Simulation summary

According to rev-vdW-DF2, S in place of one W atom 3.1 Å below the Si-terminated tetragonal WSi2(112) surface (S relaxes off the site) (remark: this method missed its lab check on pure metals) has an E_sub (S from H2S(g) − H2(g), W to W(s)) of 3.12 eV and an E_seg (vs. equivalent site 5.1 Å deep, negative when this site is preferred) of -0.81 eV.